DFT results

r²SCAN run on hexagonal AlB8Nb2Ta (space group P6/mmm, #191) finished: absorption of a small sphere in water (400 to 700 nm) = 15 μm²/μm³, absorption of a small sphere in water (700 to 1350 nm) = 4.2 μm²/μm³